{"compound": "hydroxylated α-cristobalite SiO2(101) (single silanols, 4.9 OH/nm²)", "system": "gain peak (mostly the O-H stretch of weakly hydrogen-bonded OH bonded to Si) in the infrared difference spectrum (after less before, reacting groups only, field normal to the surface, 20 cm-1 line width) of the step O-SiMe3* + MoO2Cl2 → O-MoO2Cl* + SiMe3Cl (earlier: SiMe3(NMe2) binds at O-H and loses NMe2 as HNMe2), 1.6 nm² surface cell", "method": "r2SCAN+rVV10", "remark": "such values missed their lab check in r2SCAN+rVV10; the product may have lower forms", "harmonic wavenumber [cm-1]": 3739}